Simulation summary

With HSE06, we obtain for a Si dangling bond (backed by two O and one Si) with P in place of the Si near the interface of SiO2 on Si0.75Ge0.25(110) strained to Si (1.4 Å into the amorphous SiO2 from interface 1) (remark: one site in one model; not checked against measurements) a passivation reaction energy (negative if exothermic) exchanging atoms with black P and Si (Fermi level at mid-gap of Si0.75Ge0.25) of 0.49 eV.